| crystal | system | theory | remark | principal ²⁷Al hyperfine coupling of smallest magnitude [MHz] | intermediate-magnitude principal component of A(²⁷Al) [MHz] | largest-magnitude principal value of the ²⁷Al hyperfine tensor [MHz] |
|---|---|---|---|---|---|---|
| w-aluminum nitride | S_{N}–Sc_{Al} pair, charge 0, spin 1/2, about Cs symmetry, nucleus: Al with 3 N at 1.85 to 1.87 Å and 1 S at 2.19 Å, 3.71 Å from the atom with the most spin, mean of 2 alike | HSE06 | rough, as it's sensitive to the k-mesh; the isotropic part lacks core polarization | 7.73 | 8.14 | 11.3 |